{"compound": "Zr4CoAg", "space_group": "P4/mmm", "method": "r2SCAN", "magnetic moment [μ_B/atom]": 0.17}